DFT results

compound & case & functional & remark & result \\
\hline
polar Pca2₁ ZrO$_{2}$ with cation-site La and anion-site H fractions of 3.12% and 1.56% respectively & zero stress, single Zr$_{31}$LaO$_{63}$H SQS, single domain, axis 1 ∥ long axis, axis 3 ∥ P (fluorite reference) & LDA & not checked against measurements & piezoelectric tensor element e33 -1.78 C/m2; piezoelectric tensor element e31 -1.21 C/m2; piezoelectric tensor element e32 -1.67 C/m2; piezoelectric tensor element e15 -0.18 C/m2; piezoelectric tensor element e24 0.73 C/m2 \\
DB_Si (Si2O back-bond configuration) with added H near the HfSiO$_{4}$/Si(001) interface & 0.6 Å inside the Si from interface 2, where its bottom (001) surface meets HfSiO$_{4}$ & r2SCAN & one site in one model; a lower structure may be missing; the same calculation in HSE06 missed its lab check & binding energy with respect to atomic H (positive = exothermic binding), q = 0 → 0 3.51 eV; BE relative to gas-phase atomic H (E$_{F}$ − E$_{V}$ = 0 in Si, positive = favorable binding) 3.42 eV; E$_{b}$ vs. free H atom (E$_{F}$ at Si midgap, positive if bound) 3.51 eV; H detachment energy to a free atom (electron chemical potential at the Si conduction band bottom, positive if bound) 3.51 eV \\